Simulation summary

According to HSE06, the In2Ga3As2Sb3 (100) surface in Imm2 (4.3 Å slab) has an electron affinity of 3.87 eV.
At the HSE06 level, the BaCaZnBi2 (100) surface in Cmc21 (7.1 Å slab) shows an electron affinity of 3.10 eV.
According to rev-vdW-DF2, the Cd2HgTe3 (100) surface in Cmc21 (13.8 Å slab) has an electron affinity of 4.26 eV.
According to r²SCAN, the KClF2 (11-20) surface in R-3m (6.5 Å slab) has an electron affinity of 2.93 eV.
According to optB86b-vdW, the ordered MgS0.5Se0.5 (010) surface in Pmmn (16.0 Å slab) has an electron affinity of 3.13 eV.
At the LDA level, the NaHgSe (010) surface in C2/m (10.7 Å slab) shows an electron affinity of 3.49 eV.
According to r2SCAN+D3(BJ), the ordered GaP0.5Sb0.5 (110) surface in I-42d (4.1 Å slab) has an electron affinity of 3.66 eV.
According to rVV10, a 2D sheet of ordered MoSe0.5Te1.5 in Cm (2-layer-thick film) (remark: doubtful) has an electron affinity of 4.40 eV.
According to GGA-PBEsol, the Sr2SbSnP (010) surface in P21/m (4.4 Å slab) has an electron affinity of 3.46 eV.
At the HSE06 level, the Ca2Pd2Bi (100) surface in C2/c (9.7 Å slab) (remark: doubtful: this k-mesh is coarse for a metal) shows an electron affinity of 2.39 eV.
At the r2SCAN+rVV10 level, the half-Heusler lithium magnesium nitride (110) surface (3.5 Å slab) shows an electron affinity of 2.07 eV.
At the GGA-PBEsol level, the (010) face of cobaltite (cobalt arsenide sulfide) (5.5 Å slab) shows an electron affinity of 4.50 eV.
According to HISS, a sheet of BSe in Fmm2 (2 layers) (remark: doubtful: the result may owe much to the strain of another method's geometry) has an electron affinity of 2.65 eV.
According to GGA-PBEsol, the (11-20) surface of Pd2TeSe6 in P-31m (13.4 Å film) has an electron affinity of 4.91 eV.
According to r2SCAN+rVV10, the In3AlN2As2 (010) surface in Cm (7.3 Å slab) has an electron affinity of 4.55 eV.
According to r²SCAN, the (001) surface of PdAsS in P213 (11.8 Å film) has an electron affinity of 5.07 eV.
According to GGA-PBEsol, the ordered Cd0.8Zn0.2Te (010) surface in Cm (6.8 Å slab) has an electron affinity of 3.69 eV.
According to BLYP, the (11-20) surface of Ga4NP2Sb in P3m1 (7.6 Å film) has an electron affinity of 3.76 eV.
According to LDA, a 2D sheet of CaMgP2Se6 in R3 (1-layer) has an electron affinity of 4.31 eV.
At the TASK level, the HfTiSi2O8 (010) surface in Immm (9.4 Å slab) shows an electron affinity of 5.93 eV.
At the HSE06 level, the Sr2HfBiO6 (010) surface in P21/c (11.9 Å slab) shows an electron affinity of 3.43 eV.
At the HSE06 level, the sigma-dinickel diphosphate (010) surface (4.9 Å slab) (remark: not the ground state) shows an electron affinity of 4.06 eV.
According to vdW-DF2, the SrAu2SnS4 (100) surface in I222 (16.2 Å slab) has an electron affinity of 4.82 eV.
At the HSE06 level, the vacancy-ordered double perovskite cesium hexabromohafnate (111) surface (6.2 Å slab) shows an electron affinity of 2.43 eV.